* Pb4SnS2Se3 (R-3m, No. 166): PBEsol (remark: without LO-TO splitting) ω_max(Γ) 220 1/cm
* LiLuPdGe (F-43m, No. 216): MACE-MPA-0 (machine-learned potential) (remark: without LO-TO splitting) ω_max(Γ) 390 1/cm